formula; symmetry; system; theory; defect bond length d_H-Zr from a single-k-point calculation in the 96-site supercell [angstrom]
HfZrO4; Pc; H_i, polar o-phase, Hf/Zr on alternating (001) planes, q = -1, defect point group C1; HSE06 at r2SCAN's lattice; 1.949